Computed values

Compound, Symmetry, System, Method, Result
Al7BN8, Cm, (001) surface, r2SCAN meta-GGA, E_surf 2.00 J/m2
B₂NbNi₂, I4/mmm, -, r2SCAN meta-GGA, mass density 7.98 g/cm^3; E_hull (compound itself excluded from the hull) 13 meV atom⁻¹; cohesion energy 6.18 eV/atom; density of states at the Fermi level 0.42 per eV per atom
Al2GeS, I-42d, (110) surface, r2SCAN+rVV10, E_surf 0.89 J/m2
TaGe, P213, (100) surface, r2SCAN meta-GGA, work function Φ 4.22 eV